First-principles data

Formula  Case  Theory  Remark  C_Q(⁷¹Ga) [MHz]  η (EFG)
melt-quenched amorphous InGaZnO4 (quench rate 270 K/ps)  Ga atom (bonded to 4 O; 3.62 Å from the defect) at an O vacancy holding one H (charge -1; as H on metal; the missing O was bonded to 2 In, 1 Ga and 1 Zn; nearest metals In at 1.9 Å, Ga at 1.9 Å, Zn at 2.0 Å, In at 2.7 Å and Ga at 3.6 Å)  r²SCAN  such values missed their lab check; a learned potential made the glass; it may ionize in a larger cell; metals trap two of the electrons, and in HSE06 such forms are almost never as stable as charge +1  24.3  0.10